Calculated properties

Formula	Symmetry	System	Method	Remark	Result
the gas-phase dissociation Ti(NEtMe)4 → Ti(NEtMe)3 + NEtMe	-	-	ωB97M-V//ωB97X-D3(BJ)	not checked against measurements	bond cleavage energy at 0 K 3.24 eV
wurtzite GaN	-	substitutional lithium on the gallium site, lowest-energy configuration for each charge state	HSE06	not checked against measurements	double acceptor level (−/2−) above E_v 1.18 eV; pressure coefficient of ε(-1/-2) − E_V -5 meV/GPa; pressure coefficient of the depth of the (-1/-2) charge transition level below the conduction band edge 43 meV/GPa
c-BN	-	substitutional arsenic on the nitrogen site, neutral charge state	r2SCAN + T-matrix and Boltzmann transport	this method missed its lab check	phonon thermal conductivity at room temperature and a defect density of 1 × 10¹⁷ cm⁻³ 810 W/m·K; 300 K lattice thermal conductivity at a defect density of 1E18 cm-3 780 W/m·K; 300 K lattice thermal conductivity at a defect density of 1E19 cm-3 638 W/m·K; κ_latt(300 K) at a defect concentration of 1×10²⁰ cm⁻³ 336 W/m·K; lattice part of the thermal conductivity at room temperature with 1 × 10²¹ defects per cm³ 108 W/m·K
diamond cubic Si	Fd-3m	interstitial Al, charge +1	PBEsol	from a small supercell, whose images affect the defect strongly	Al–Si interatomic distance (4 closest Si neighbours) 2.48 Å; stretching force constant between aluminum and each of its 4 nearest silicon atoms 5.0 eV/Å²; distance from Al to each of its 5th through 10th closest Si neighbors 2.75 Å; k_stretch(Al–Si) for the 5th–10th nearest Si 1.9 eV/Å²
CsRh2As2	I4/mmm	r2SCAN structure	LAK	-	areal ballistic conductance for transport normal to the (001) plane 0.0984 ×10¹⁵ S/m²; areal ballistic conductance for transport normal to the (100) plane 0.340 ×10¹⁵ S/m²; areal ballistic conductance for transport normal to the (110) plane 0.331 ×10¹⁵ S/m²; areal ballistic conductance for transport normal to the (101) plane 0.329 ×10¹⁵ S/m²; areal ballistic conductance for transport normal to the (111) plane 0.326 ×10¹⁵ S/m²
supported Ta_2 cluster on a single layer of WSe₂	-	most favorable adsorption geometry found, cluster unreacted with the surface	r2SCAN+rVV10	this method missed its lab check; rests on an intact structure that is metastable against reacting with the surface; the flat form isn't level	island binding energy per atom with respect to well-separated adatoms (> 0 if bound) 1.25 eV; ΔE for detaching one adatom to infinite separation on the surface 2.51 eV; ΔE per atom relative to bulk metal 5.07 eV; per-atom atomization energy of the supported cluster, to free atoms and the bare surface 3.24 eV
amorphous In-Zn oxide (In:Zn = 1:3)	-	O atom (neighbours Zn at 1.94 Å (which has 4 O), Zn at 1.96 Å (3 O), Zn at 2.16 Å (5 O), In at 2.27 Å (6 O); 2.52 Å from the defect) at an O vacancy (charge +2; the missing O was bonded to 1 In and 3 Zn; nearest metals Zn at 2.1 Å, In at 2.2 Å, Zn at 2.3 Å, Zn at 2.4 Å and In at 3.4 Å), 1 eV broadening, energy scale calibrated to ZnO's measured peak	r2SCAN with a full core hole	not checked against measurements; a learned potential made the glass; includes a lasting rearrangement of the glass	O K-edge σ_abs at peak 1 of 4 1.15 Mb; cross section at the 2nd of 4 maxima in the O K-edge NEXAFS 0.77 Mb; O K-edge XANES peak cross-section (peak 3 of 4) 0.71 Mb; σ_abs at the 4th of 4 O K-edge maxima 0.42 Mb
pristine Ru(0001)	-	band of the rock of CH3 bonded to N (mixed with the antisymmetric N-C stretch of CH3 bonded to N; the 2nd highest in wavenumber of 4 such; 13 modes per cell) at the reacting site after the step Hf(NMe2)4 → Hf(NMe2)3* + NMe2*, supercell cross-section 1.0 nm²	r2SCAN+rVV10	not checked against measurements; the product may have lower forms	out-of-plane IR intensity per cell 4.1 km/mol